Calculated properties

rev-vdW-DF2 gives Mo(CH<sub>2</sub>CHCHCH<sub>2</sub>)<sub>2</sub>(CH<sub>2</sub>CHCHCH) adsorbed on the Mo(110) surface a Mo–H bond length in the adsorbate of 2.02 Å.